{"formula": "PtIr3Al4", "sg": "Im-3m", "xc": "MACE-MPA-0 (machine-learned potential)", "remark": "doubtful: the cell is unstable against strain in DFT", "B0 [GPa]": 241}